Calculations on the band of the Hf-Cl stretch of Cl bonded to Hf (the higher in wavenumber of 2 such; one mode per cell) at the reacting site after the step Si-O-H* + HfCl4 → Si-O-HfCl3* + HCl (earlier: SiCl4 binds at O-H and loses Cl as HCl, then H2O replaces the grafted group's Cl with OH, releasing HCl (three times)) on (101) surface of α-cristobalite SiO<sub>2</sub> with 4.9 Q³ silanols/nm² (cell area 1.6 nm²) with rev-vdW-DF2 (remark: the product may have lower forms) yield a ⟨d⟩ of the stretching bonds of 2.336 Å.